Q: What does r2SCAN+rVV10//rev-vdW-DF2 give for Ti3O5 (C2/m) (remark: not checked against measurements)?
A: The harmonic enthalpy of formation at 298 K (from solid Ti and O2 gas at 1 bar) is -3.281 eV/atom.

Task: estimate the ωB97M-V/SMD//B3LYP-D4 with 12 explicit outer waters result for aqueous [Cd(HPO4)(H2O)5] (octahedral, singlet, ligand bound by 1 phosphoryl O, protonated at phosphoryl O; ligand, in any protonation state: phosphate).
Answer: total intrinsic atomic orbital charge on the outer waters 0.00 e

Q: What does r2SCAN give for an O atom (neighbours Zn at 1.97 Å (which has 4 O), In at 2.04 Å (5 O), In at 2.05 Å (3 O); 5.2 Å from the defect) at an O vacancy holding one H (charge 0; as H on metal; the missing O was bonded to 2 Ga and 2 Zn; nearest metals Ga at 1.7 Å, Zn at 2.5 Å, Ga at 2.9 Å, In at 3.3 Å and Zn at 3.5 Å) in amorphous InGaZnO4 of low density (5.24 g/cm³) (remark: not checked against measurements; a learned potential made the glass; this form is never the stable one in HSE06)?
A: The isotropic ¹⁷O hyperfine coupling is -68.0 MHz, the principal ¹⁷O hyperfine value (smallest in size) is -54.1 MHz, the principal ¹⁷O hyperfine value (middle in size) is -54.4 MHz and the principal ¹⁷O hyperfine value (largest in size) is -95.5 MHz.

Task: estimate the r2SCAN+rVV10 result for a 4-layer stack of BN in Ab Ca Ac Cb stacking (stacking listed bottom to top, anions in uppercase) (remark: not checked against measurements).
Answer: mean electrostatic potential at layer 2's atoms minus layer 1's (from the bottom) -91.3 mV, electron transfer upward from layer 1 to layer 2 2.96 ×10¹² cm⁻², mean electrostatic potential at layer 3's atoms minus layer 2's (from the bottom) 0.0 mV, electron transfer upward from layer 2 to layer 3 0.00 ×10¹² cm⁻², mean electrostatic potential at layer 4's atoms minus layer 3's (from the bottom) 91.3 mV and electron transfer upward from layer 3 to layer 4 -2.96 ×10¹² cm⁻²

Q: What does scalar-relativistic CCSD(T) give for the sodium–bismuth neutral-atom pair in isolation (most stable electronic state found, E = 0 for the dissociated atoms) (remark: not checked against measurements; lacks spin-orbit coupling, which matters here)?
A: The interaction energy (0.9 Å apart) is 191.9 eV, the interaction energy (1 Å apart) is 122.7 eV, the interaction energy (1.1 Å apart) is 79.16 eV, the interaction energy (1.2 Å apart) is 52.00 eV, the interaction energy (1.3 Å apart) is 34.86 eV and the interaction energy (1.4 Å apart) is 23.87 eV.

Task: estimate the HSE06 result for a gallium atom occupying an indium lattice site (Ga_In) in bixbyite In2O3 (Ia-3) (In site in a shell of 6 O, mean radius 2.18 Å, charge states +1 and 0 with net moments of 1 μB and 0 μB respectively) (remark: the host also self-traps holes; such energies were too low in their lab check).
Answer: vertical photoionization energy (hole release from charge +1) 1.43 eV

Q: What does PBEsol ΔSCF on r2SCAN+rVV10 geometries give for a Si atom (in C6H15O3Si; bonded to 3 O, and to O of the surface) of the adsorbed product of the step O-H* + Si(OEt)4 → O-Si(OEt)3* + EtOH on hydroxylated alpha-phase Al2O3 (0001) with 15.3 × 10¹⁴ bridging OH groups per cm² (coverage = 0.73/nm2) (remark: its lab check passed, but had no case like this; the product may have lower forms)?
A: The core-level Si 2p3/2 binding energy (from the vacuum level of the adsorbate-free surface, calibrated to one measured line) is 106.64 eV.

Task: estimate the LAK on r2SCAN geometries result for a Zn atom (bonded to 4 O; 2.43 Å from the defect) at an O vacancy holding one H (charge -1; as H on metal; the missing O was bonded to 2 In and 2 Zn; nearest metals Zn at 1.8 Å, In at 2.0 Å, In at 2.3 Å, Zn at 2.4 Å and Zn at 3.3 Å) in indium zinc oxide (amorphous, 1 In per 3 Zn) (remark: such values missed their lab check; a learned potential made the glass; it may ionize in a larger cell; metals trap two of the electrons, and in HSE06 such forms are almost never as stable as charge +1).
Answer: quadrupole coupling C_Q of ⁶⁷Zn 27.7 MHz